Calculated properties

compound	symmetry	method	remark	largest atomic moment [μB]	magnetisation [T]	size of the spin polarisation at Fermi level [%]	lead of parallel spins over the best other order [meV per magnetic atom]
TiTaN$_2$	P6$_3$/mmc	DFT (r2SCAN)	the magnetic order is undecided	0.28	0.13	5	2.5
LiV6O7	R-3	DFT (r2SCAN)	-	1.96	0.00	0.00	-341